rev-vdW-DF2 predicts that an ordered monolayer of the sulfonic acid C10H5F17O3S (R-SO3H → RSO3* + ½ H2, R = 1H,1H,2H,2H-perfluorodecyl) on clean TiN(100) (3.74 molecules per nm², 2 per cell) (remark: this kind of calculation missed its lab check; such changes were mostly too negative) has a WF shift vs. uncoated substrate of 2.24 eV.

HSE06 predicts that polar orthorhombic (Pca21) ZrO2 with Al on 12.5% of the cation sites and compensating vacancies on 3.12% of the O sites, with the dopants clustered on neighbouring sites (stress-free, Zr28Al4O62 cell) (remark: not checked against measurements; uncertain, as one strain is very soft) has a bulk modulus (Voigt–Reuss–Hill average) of 162 GPa and a Hill-averaged shear modulus of 72 GPa.